DFT results

Calculations on the Σ9 (114) twin boundary in B20 CoSi with r2SCAN (remark: not checked against measurements; r2SCAN probably overstates its magnetism) yield a separation work of 3.07 J/m². Calculations on the symmetrical tilt grain boundary (20-25)[1-210] in hcp hafnium with RPBE (remark: not checked against measurements; a lower structure may exist) yield a separation work of 2.94 J/m². Calculations on the Ti-terminated C49 TiSi2(010) / 8 Cl atoms per nm² / Si2-terminated C49 TiSi2(010) junction (listed from the bottom up, close-packed rows parallel) with r2SCAN (remark: this method missed its lab check; an idealized interface) yield a work of separation W_sep at the weakest plane of 0.21 J/m². Calculations on the Cu-Cu contact between fcc (111) faces with interfacial O at 28.6 at/nm² (listed from the bottom up, close-packed rows parallel, the two leads twinned) with RPBE (remark: the same calculation in r2SCAN missed its lab check; an idealized interface; the parted faces rebuild; a lower structure may exist) yield a work of separation W_sep at the weakest plane of 0.43 J/m². Calculations on the Σ9 asymmetric tilt grain boundary in bcc tantalum with tilt axis [1-10] and boundary planes (552)/(-1-12) with PBEsol (remark: not checked against measurements; may depend on the cell's size) yield a separation work of 4.47 J/m². With RPBE, we obtain for the IrAl(110)/O/IrAl(110) sandwich (CsCl-type IrAl, 15.8 O atoms per nm²) (listed from the bottom up, close-packed rows parallel) (remark: the same calculation in r2SCAN missed its lab check; an idealized interface; the parted faces rebuild; a lower structure may exist) a work of separation W_sep at the weakest plane of 1.11 J/m².